First-principles data

crystal & symmetry & system & method & remark & result \\
\hline
BaSr3Zr4O12 & Pm & holes & HSE06+SOC & - & S at carrier concentration 1e+18 cm⁻³ and T = 600 K 835 μV/K; S at carrier concentration 1e+19 cm⁻³ and T = 600 K 636 μV/K; S at carrier concentration 1e+20 cm⁻³ and T = 600 K 438 μV/K; S at carrier concentration 1e+21 cm⁻³ and T = 600 K 243 μV/K \\
Mg$_{2}$HfO$_{4}$ & C2/m & electrons in the conduction band & r2SCAN+SOC & - & S at carrier concentration 1e+18 cm⁻³ and T = 600 K -518 μV/K; S at carrier concentration 1e+19 cm⁻³ and T = 600 K -322 μV/K; S at carrier concentration 1e+20 cm⁻³ and T = 600 K -145 μV/K; S at carrier concentration 1e+21 cm⁻³ and T = 600 K -49 μV/K \\
Ge3TeSe2 & P3m1 & holes & HSE06+SOC & - & S at carrier concentration 1e+18 cm⁻³ and T = 600 K 464 μV/K; S at carrier concentration 1e+19 cm⁻³ and T = 600 K 358 μV/K; S at carrier concentration 1e+20 cm⁻³ and T = 600 K 176 μV/K; S at carrier concentration 1e+21 cm⁻³ and T = 600 K 75 μV/K \\
Sr$_{8}$CaP$_{6}$ & R$\bar{3}$ & p-type carriers & r2SCAN+SOC & The undoped crystal's own electrons and holes change the coefficient by 10 μV/K or more up to 10¹⁸ per cm³ at 900 K, and the second set's often at heavier doping and lower temperature too. Those values hang on the gap, and on giving electrons and holes the same relaxation time. r2SCAN usually makes a gap too narrow. HSE06 gives these bands a gap of 1.23 eV & S at carrier concentration 1e+18 cm⁻³ and T = 600 K 551 μV/K; S at carrier concentration 1e+19 cm⁻³ and T = 600 K 355 μV/K; S at carrier concentration 1e+20 cm⁻³ and T = 600 K 172 μV/K; S at carrier concentration 1e+21 cm⁻³ and T = 600 K 46 μV/K \\
CuHg2AlSe4 & I-4 & electrons & r2SCAN+SOC & The undoped crystal's own electrons and holes change the coefficient by 10 μV/K or more up to 10¹⁸ per cm³ at 600 K and up to 10¹⁹ at 900 K, and the second set's often at heavier doping and lower temperature too. Those values hang on the gap, and on giving electrons and holes the same relaxation time. r2SCAN usually makes a gap too narrow. HSE06 gives these bands a gap of 0.82 eV & S at carrier concentration 1e+18 cm⁻³ and T = 600 K -120 μV/K; S at carrier concentration 1e+19 cm⁻³ and T = 600 K -92 μV/K \\
KAs$_{4}$O$_{6}$I & P6/mmm & electrons in the conduction band & HSE06+SOC & - & S at carrier concentration 1e+18 cm⁻³ and T = 600 K -611 μV/K; S at carrier concentration 1e+19 cm⁻³ and T = 600 K -415 μV/K; S at carrier concentration 1e+20 cm⁻³ and T = 600 K -231 μV/K; S at carrier concentration 1e+21 cm⁻³ and T = 600 K -87 μV/K \\
ZrTe5 & Cm & electrons & HSE06+SOC & - & S at carrier concentration 1e+18 cm⁻³ and T = 600 K -106 μV/K; S at carrier concentration 1e+19 cm⁻³ and T = 600 K -334 μV/K; S at carrier concentration 1e+20 cm⁻³ and T = 600 K -192 μV/K; S at carrier concentration 1e+21 cm⁻³ and T = 600 K -74 μV/K \\
InSbS & C2/m & electrons & HSE06+SOC & - & S at carrier concentration 1e+18 cm⁻³ and T = 600 K -444 μV/K; S at carrier concentration 1e+19 cm⁻³ and T = 600 K -252 μV/K; S at carrier concentration 1e+20 cm⁻³ and T = 600 K -104 μV/K \\
KCu$_{2}$NbS$_{4}$ & Ama2 & electrons in the conduction band & r2SCAN+SOC & - & S at carrier concentration 1e+18 cm⁻³ and T = 600 K -756 μV/K; S at carrier concentration 1e+19 cm⁻³ and T = 600 K -558 μV/K; S at carrier concentration 1e+20 cm⁻³ and T = 600 K -360 μV/K; S at carrier concentration 1e+21 cm⁻³ and T = 600 K -159 μV/K \\
sodium chromate (Na$_{2}$CrO$_{4}$) & Cmcm & electrons in the conduction band & r2SCAN+SOC & - & S at carrier concentration 1e+18 cm⁻³ and T = 600 K -810 μV/K; S at carrier concentration 1e+19 cm⁻³ and T = 600 K -612 μV/K; S at carrier concentration 1e+20 cm⁻³ and T = 600 K -414 μV/K; S at carrier concentration 1e+21 cm⁻³ and T = 600 K -219 μV/K \\
BaAg2MgV2O8 & P-3 & electrons & r2SCAN+SOC & The electrons are so heavy that they may hop rather than move in bands, which the calculation assumes & S at carrier concentration 1e+18 cm⁻³ and T = 600 K -871 μV/K; S at carrier concentration 1e+19 cm⁻³ and T = 600 K -673 μV/K; S at carrier concentration 1e+20 cm⁻³ and T = 600 K -474 μV/K; S at carrier concentration 1e+21 cm⁻³ and T = 600 K -278 μV/K \\
GeRuSe & Pmn2$_{1}$ & electrons in the conduction band & r2SCAN+SOC & The undoped crystal's own electrons and holes change the coefficient by 10 μV/K or more up to 10¹⁸ per cm³ at 600 K and up to 10¹⁹ at 900 K, and the second set's often at heavier doping and lower temperature too. Those values hang on the gap, and on giving electrons and holes the same relaxation time. r2SCAN usually makes a gap too narrow. HSE06 gives these bands a gap of 1.10 eV & S at carrier concentration 1e+18 cm⁻³ and T = 600 K -528 μV/K; S at carrier concentration 1e+19 cm⁻³ and T = 600 K -442 μV/K; S at carrier concentration 1e+20 cm⁻³ and T = 600 K -253 μV/K; S at carrier concentration 1e+21 cm⁻³ and T = 600 K -100 μV/K \\